When gaseous Mo(SiF2I)I3 is calculated with PBE0-D3(BJ)//ωB97X-D3(BJ) (remark: the singlet is spin-contaminated, so the true gap may be twice this), the ES − ET is 52.1 kJ/mol.

When gaseous Pt(OH)F5 is calculated with ωB97M-V//ωB97X-D3(BJ) (remark: the singlet is spin-contaminated, so the true gap may be twice this; strong spin-orbit coupling is left out), the ES − ET is 9.3 kJ/mol.